First-principles data

Formula; Space group; Functional; Average volume per atom [Å³ per atom]
Sn4Si5Ge; Imm2; r²SCAN; 26